{"compound": "c-BN", "system": "Mg(B)-Si(B), charge +1, spin 1/2, about Cs symmetry, nucleus: B with 4 N at 1.53 to 1.56 Å, 1.53 Å from the atom with the most spin, mean of 2 alike", "method": "r2SCAN on HSE06 geometries", "¹¹B quadrupolar coupling constant CQ [MHz]": 0.33, "Voronoi spin population of the atom [electrons]": -0.004}